Ba₃Te₂O₉ in P6₃/mmc, #194, element: O / r²SCAN+rVV10, harmonic / single-axis r.m.s. atomic displacement √⟨u²⟩ of O at T = 298 K (r2SCAN meta-GGA): 0.095 Å